Computed values

With DFT (r2SCAN), we obtain for tetragonal Sc5ZrAu4 [P4/mmm] a N(EF) including spin-orbit coupling of 0.73 per eV per atom. Calculations on tetragonal Ti2RhAu [P4/mmm] with DFT (r2SCAN) yield a N(EF) including spin-orbit coupling of 0.79 per eV per atom. With DFT (r2SCAN), we obtain for orthorhombic MgPd5Au2 [Pbam] a N(EF) including spin-orbit coupling of 0.67 per eV per atom. Calculations on tetragonal La4ScTe5 [I4/mmm] with r²SCAN+rVV10 yield a N(EF) including spin-orbit coupling of 0.70 per eV per atom. Calculations on monoclinic Pd2Au8In [C2/m] with DFT (r2SCAN) yield a N(EF) including spin-orbit coupling of 0.35 per eV per atom. With DFT (r2SCAN), we obtain for orthorhombic LaPtCuGa5 [Imm2] a N(EF) including spin-orbit coupling of 0.36 per eV per atom. With r²SCAN+rVV10, we obtain for monoclinic Ba2InBiSb [P2_1/m] a N(EF) including spin-orbit coupling of 0.20 per eV per atom. Calculations on monoclinic KTl2TcI8 [P2/m] with r²SCAN+rVV10 yield a N(EF) including spin-orbit coupling of 0.59 per eV per atom.